First-principles data

r²SCAN+U run on Tl2GaCrF6 (Pmmn) finished: Cr spin moment magnitude (with SOC) = 2.39 μB, total spin magnetic moment with spin-orbit coupling = 3.00 μB per formula unit
r²SCAN+rVV10 run on TlNpGeSe3 (P21/m) finished: Np spin moment magnitude (with SOC) = 3.54 μB, total spin magnetic moment with spin-orbit coupling = 3.85 μB per formula unit